Calculated properties

crystal  space group  system  theory  remark  result
Cs₃KLi₂P₂  Pm  -  PET-OMat-S+D3(BJ) (machine-learned potential)  -  volume 33 Å³ per atom
dipalladium silicide (Pd₂Si)  Fm3̄m  -  DFT (LDA)  -  average DOS within approximately ±0.2 eV of the Fermi level 0.580 states/eV per atom; average v_F 5.593 10⁵ m/s
BaSrC₂O₆  P2₁/m  -  DFT-PBEsol  -  B_0 58 GPa
Sn₂Ge₂S₃Se  Cm  +2% (001) biaxial strain, out-of-plane dimension fixed  DFT (LDA)  -  strain energy per atom 6.575 meV/atom; ⟨σ_∥⟩ (tension positive) 2.287 GPa
SrLa₂HfO₆  R3  -  HISS  -  theoretical E_g^dir 6.815 eV; orientationally averaged effective hole mass (harmonic average) 1.982 m_0; polycrystalline shear modulus in the Voigt-Reuss-Hill approximation 54.16 GPa; Young's modulus (Voigt–Reuss–Hill average) 140.8 GPa; second-order elastic constant C11 239.2 GPa; second-order elastic constant C12 123.3 GPa
ZnSeF  C2  (001)-plane biaxial strain: +2.4%  DFT-PBEsol  -  volume 22 Å³ per atom
BaSr2CaO4  P4/mmm  -  HLE17  -  effective mass of electrons 0.65 m_0
B₄AsP₃  Cm  -  AFQMC  -  atomisation energy per atom 5.077 eV/atom
Ta₂AuSi  P4/mmm  -  HSEsol  doubtful: the cell is unstable against strain in DFT  second-order elastic constant C11 362.3 GPa; second-order elastic constant C12 144.6 GPa; second-order elastic constant C13 158.9 GPa; second-order elastic constant C33 348.3 GPa; second-order elastic constant C44 110.3 GPa
In₃AlP₂As₂  R3m  -  hybrid DFT (HSE06)  -  theoretical E_g^dir 1.211 eV
Y₂NiMg  P4/mmm  -  rMS-RPBEl  -  volume 24 Å³ per atom
Sc2PtAg  P4/mmm  -  DFT (LDA)  -  average v_F 4.856 10⁵ m/s
ZrV₃Ru₄  P4/mmm  -  MACE-MPA-0 (machine-learned potential)  -  volume 15 Å³ per atom
ZnO  F-43m  +1.2% uniaxial strain along [001]  PET-OMAD-S (machine-learned potential)  -  lowest optical phonon frequency at Γ (imaginary shown as negative) 376.0 cm⁻¹
CaZn₃O₄  Pm3̄m  -  PET-OMAD-S (machine-learned potential)  -  volume 11 Å³ per atom
Cs₂TeN₂  R3̄m  -  DFT (LDA)  -  Θ_D (elastic) 130.2 K